1. cubic TiEuF6 (Fm-3m, No. 225): r²SCAN shifted to the HSE06 gap zero-frequency electronic refractive index 2.63, electronic contribution to the dielectric constant 6.93, real part of the complex refractive index at 589 nm 0.97, energy at which direct absorption first reaches 1 per micrometre 0.82 eV, calculated absorption onset energy minus bandgap 0.00 eV, energy at which direct absorption first reaches 10 per micrometre 0.83 eV
2. monoclinic BaMnS2O8 (C2/m, No. 12): r²SCAN+U shifted to the HSE06 gap zero-frequency electronic refractive index 1.62, electronic contribution to the dielectric constant 2.63, real part of the complex refractive index at 589 nm 1.63, long-wavelength Δn 0.031, 589 nm birefringence 0.032, Abbe value 71